First-principles data

gaseous pyridazine was studied in binary-encounter-Bethe (BEB) theory on Hartree-Fock orbitals with an ωB97M-V threshold (remark: not checked against measurements), where its total electron-impact ionization cross section Q_ion(10 eV) equals 0.0852 Å².

Within binary-encounter-Bethe (BEB) theory on G0W0 levels//ωB97X-D3(BJ), gaseous NbCl4 (name: niobium tetrachloride) (remark: not checked against measurements) is found to have a total electron-impact ionization cross section Q_ion(10 eV) of 0.154 Å², a total electron-impact ionization cross section Q_ion(12 eV) of 0.316 Å², a total electron-impact ionization cross section Q_ion(15 eV) of 2.49 Å², a total electron-impact ionization cross section Q_ion(20 eV) of 7.11 Å², a total electron-impact ionization cross section Q_ion(30 eV) of 12.9 Å² and a total electron-impact ionization cross section Q_ion(50 eV) of 17.3 Å².